Computed values

| Crystal | Case | Method | Remark | 0 K thermochemical limit for the reaction [eV] |
|---|---|---|---|---|
| gas-phase dissociative ionization e⁻ + MoO2Cl2(py) → MoO2Cl(py)⁺ + Cl + 2 e⁻ | py: pyridine | PBE0-D3(BJ)//ωB97X-D3(BJ) | not checked against measurements | 10.14 |
| gas-phase ion-pair formation e⁻ + Me2CO → CH3C(O)CH2⁺ (rearranged) + H⁻ + e⁻ | parent molecule: acetone | CCSD(T)//ωB97X-D3(BJ) | not checked against measurements | 10.11 |
| dissociative ionization of gaseous GeH₂(CO) by electron impact to give GeH₂ + CO⁺ + 2 e⁻ | - | CCSD(T)//ωB97X-D3(BJ) | not checked against measurements | 14.62 |
| dissociative electron attachment to gas-phase W(OH)₄ forming OH⁻ and W(OH)₃ | - | PBE0-D3(BJ)//ωB97X-D3(BJ) | not checked against measurements; a ground state's spin is unsure | 2.64 |
| gas-phase dissociative electron attachment e⁻ + Fe(chd)(CO)2 → Fe(CO)2⁻ + chd | chd: 1,3-cyclohexadiene | B2GP-PLYP-D3(BJ)//ωB97X-D3(BJ) | not checked against measurements; the double hybrid and the other functionals disagree; a ground state's spin is unsure | 2.35 |
| gas-phase dissociative electron attachment e⁻ + LaCl3(NCMe) → LaCl3⁻ + MeCN | NCMe: acetonitrile | PBE0-D3(BJ)//ωB97X-D3(BJ) | not checked against measurements | -0.32 |
| gas-phase dissociative ionization e⁻ + HfCp2H2 → HfCpH2⁺ + Cp + 2 e⁻ | - | ωB97M-V//ωB97X-D3(BJ) | not checked against measurements | 11.24 |
| non-resonant production of the fragment ion pair Ga⁺ + OH⁻ by electron impact on gaseous Ga(OH) | - | B2GP-PLYP-D3(BJ)//ωB97X-D3(BJ) | not checked against measurements | 8.91 |
| gas-phase dissociative ionization e⁻ + SiMe3(OH) → SiMe2(OH) + CH3⁺ + 2 e⁻ | - | r²SCAN-D4//ωB97X-D3(BJ) | not checked against measurements | 13.80 |
| gas-phase dissociative ionization e⁻ + NHEt → MeCH=NH + H⁺ + 2 e⁻ | parent molecule: ethylaminyl radical | r²SCAN-D4//ωB97X-D3(BJ) | not checked against measurements | 14.89 |
| the gas-phase dissociative ionization e⁻ + MoOCl(OiPr) → MoOCl + OiPr⁺ (rearranged) + 2 e⁻ | - | B2GP-PLYP-D3(BJ)//ωB97X-D3(BJ) | not checked against measurements | 9.95 |
| gas-phase dissociative electron attachment e⁻ + TaCl3(OEt) → TaCl3 + OEt⁻ | - | ωB97M-V//ωB97X-D3(BJ) | not checked against measurements; a ground state's spin is unsure; spin-contaminated | 2.87 |
| gas-phase dissociative electron attachment e⁻ + Zr(CH2tBu)Cl3 → ZrCl3⁻ + CH2tBu | - | B2GP-PLYP-D3(BJ)//ωB97X-D3(BJ) | not checked against measurements; a ground state's spin is unsure; spin-contaminated | 1.66 |
| capture of a free electron by vapor-phase Ni(CO)₂(OH₂) with dissociation to Ni(CO)(OH₂)⁻ + CO | - | PBE0-D3(BJ)//ωB97X-D3(BJ) | not checked against measurements | 0.95 |
| the gas-phase dissociative ionization e⁻ + SnH3(NHMe) → SnH2(NHMe) + H⁺ + 2 e⁻ | - | B2GP-PLYP-D3(BJ)//ωB97X-D3(BJ) | not checked against measurements | 16.53 |
| Cl atom elimination from MnCl₂ upon gas-phase electron capture to leave the MnCl⁻ anion | - | r²SCAN-D4//ωB97X-D3(BJ) | not checked against measurements | 3.40 |
| dissociative electron attachment to gas-phase SiCl₂(OH) forming OH⁻ and SiCl₂ | - | PBE0-D3(BJ)//ωB97X-D3(BJ) | not checked against measurements | 2.01 |
| gas-phase dissociative ionization e⁻ + Sb(vinyl)Cl2 → Sb(vinyl)Cl + Cl⁺ + 2 e⁻ | - | B2GP-PLYP-D3(BJ)//ωB97X-D3(BJ) | not checked against measurements | 16.22 |
| the gas-phase ion-pair formation e⁻ + InMe(nPr) → InMe⁻ + nPr⁺ (rearranged) + e⁻ | - | CCSD(T)//ωB97X-D3(BJ) | not checked against measurements | 8.02 |
| gas-phase ion-pair formation e⁻ + SiMe3(NCO) → SiMe2(NCO)⁺ + CH3⁻ + e⁻ | - | CCSD(T)//ωB97X-D3(BJ) | not checked against measurements | 10.49 |
| gas-phase dissociative ionization e⁻ + GeMe3(OMe) → GeMe3⁺ + OCH3 + 2 e⁻ | - | r²SCAN-D4//ωB97X-D3(BJ) | not checked against measurements | 10.11 |
| gas-phase dissociative electron attachment e⁻ + AlCl2(SMe) → AlCl2 + SMe⁻ | - | PBE0-D3(BJ)//ωB97X-D3(BJ) | not checked against measurements | 1.96 |
| Hf⁺ production in the gas phase through e⁻ + HfF → Hf⁺ + F + 2e⁻ | - | r²SCAN-D4//ωB97X-D3(BJ) | not checked against measurements; includes a large, rough spin-orbit shift; an atom's spin-orbit lowering may be too small | 13.45 |
| the gas-phase ion-pair formation e⁻ + SiH2(NHMe2) → SiH(NHMe2)⁺ + H⁻ + e⁻ | - | CCSD(T)//ωB97X-D3(BJ) | not checked against measurements | 8.63 |